Crystal	Space group	System	Theory	Remark	Result
IrPd2Ni3Si3	Amm2	-	r2SCAN meta-GGA	-	mean bond length at the Ir site for 11-fold coordination 2.653 Å
GaAl₂P₃	Imm2	(100) surface plane, 7.7 Å film	BLYP+D3(BJ)	-	calculated energy gap 1.47 eV
CdHg₅Zn₂S₄Se₄	Amm2	-	r2SCAN meta-GGA	-	heat of formation -0.44 eV atom⁻¹
Na₃AlGeSe	Ima2	-	HSE06@PBE	-	calculated energy gap 0.93 eV
Cd2Hg2SSe3	Pm	-	MACE-MPA-0 (machine-learned potential)	-	bulk modulus 41 GPa
WSSe	P3m1	free-standing 2D crystal, 1 layer	PBE+SOC	-	average electron effective mass 0.41 mₑ
Pt3Pd2	R-3m	-	MACE-MPA-0 (machine-learned potential)	-	volume 15.5 Å³ per atom
C₃Si	R3m	-	PBE0@PBE	-	calculated energy gap 3.08 eV
TaPtSi₂	Pmn2₁	(100) surface plane, 5.2 Å film	DFT (PBE)	-	calculated energy gap 0.00 eV
ScGaN2	Fd-3m	-	PET-OMAD-S (machine-learned potential)	-	volume 10.3 Å³ per atom
B₄N₃P	R3̄m	free-standing 2D crystal, 1 layer	HSE06@PBE	doubtful	electron affinity 2.20 eV
AgAu₂	Immm	(010) surface plane, 8.2 Å film	PBE+D3(BJ)	-	work function φ 4.65 eV